{"formula": "CdSeSnTe", "sg": "P3m1, #156", "xc": "PET-OMAD-S (machine-learned potential)", "G_Hill [GPa]": 6.66, "isotropic Young's modulus in the Voigt–Reuss–Hill (VRH) scheme [GPa]": 18.71, "elastic stiffness constant C11 [GPa]": 53.16, "elastic stiffness constant C12 [GPa]": 49.94, "elastic stiffness constant C13 [GPa]": 14.84, "elastic stiffness constant C33 [GPa]": 43.77}
{"formula": "Si3Sn", "sg": "P-4m2, #115", "case": "+0.75% biaxial strain in the (001) plane", "xc": "GGA-PBEsol", "G_Hill [GPa]": 46.58, "isotropic Young's modulus in the Voigt–Reuss–Hill (VRH) scheme [GPa]": 115.2, "elastic stiffness constant C11 [GPa]": 141.4, "elastic stiffness constant C12 [GPa]": 27.66, "elastic stiffness constant C13 [GPa]": 50.67}
{"formula": "antiperovskite AlLa3N", "sg": "Pm-3m, #221", "case": "on the lattice of La3InN", "xc": "MACE-MPA-0 (machine-learned potential)", "G_Hill [GPa]": 32.33, "isotropic Young's modulus in the Voigt–Reuss–Hill (VRH) scheme [GPa]": 81.27, "elastic stiffness constant C11 [GPa]": 99.13, "elastic stiffness constant C12 [GPa]": 34.00, "elastic stiffness constant C44 [GPa]": 32.18, "ν_VRH": 0.257}
{"formula": "C3MoW2", "sg": "P-6m2, #187", "xc": "SevenNet-0 (machine-learned potential)", "G_Hill [GPa]": 137.5, "isotropic Young's modulus in the Voigt–Reuss–Hill (VRH) scheme [GPa]": 368.2, "elastic stiffness constant C11 [GPa]": 512.6, "elastic stiffness constant C12 [GPa]": 294.9, "elastic stiffness constant C13 [GPa]": 272.5, "elastic stiffness constant C33 [GPa]": 775.6}
{"formula": "InScAl2N4", "sg": "I-4", "xc": "GGA-PBEsol", "G_Hill [GPa]": 70.73, "isotropic Young's modulus in the Voigt–Reuss–Hill (VRH) scheme [GPa]": 186.2, "elastic stiffness constant C11 [GPa]": 232.1, "elastic stiffness constant C12 [GPa]": 140.2, "elastic stiffness constant C13 [GPa]": 143.8}
{"formula": "AsIn2P", "sg": "R-3m, #166", "xc": "MACE-MPA-0 (machine-learned potential)", "G_Hill [GPa]": 30.36, "isotropic Young's modulus in the Voigt–Reuss–Hill (VRH) scheme [GPa]": 79.64, "elastic stiffness constant C11 [GPa]": 110.0, "elastic stiffness constant C12 [GPa]": 48.73, "elastic stiffness constant C13 [GPa]": 54.09, "elastic stiffness constant C33 [GPa]": 100.3}
{"formula": "AlIr2Ta", "sg": "P4/mmm, #123", "xc": "MACE-MPA-0 (machine-learned potential)", "G_Hill [GPa]": 124.6, "isotropic Young's modulus in the Voigt–Reuss–Hill (VRH) scheme [GPa]": 324.3, "elastic stiffness constant C11 [GPa]": 488.1, "elastic stiffness constant C12 [GPa]": 161.1, "elastic stiffness constant C13 [GPa]": 192.7, "elastic stiffness constant C33 [GPa]": 388.8}
{"formula": "BaHgO2", "sg": "R-3m", "case": "-0.5% biaxial strain in the (0001) plane", "xc": "GGA-PBEsol", "G_Hill [GPa]": 11.77, "isotropic Young's modulus in the Voigt–Reuss–Hill (VRH) scheme [GPa]": 32.88, "elastic stiffness constant C11 [GPa]": 64.40, "elastic stiffness constant C12 [GPa]": 32.13, "elastic stiffness constant C13 [GPa]": 46.67}